DFT results

Task: estimate the DFT-r2SCAN result for Au2Ag2Ga (C2/c).
Answer: shortest Au nearest-neighbor distance 2.664 Å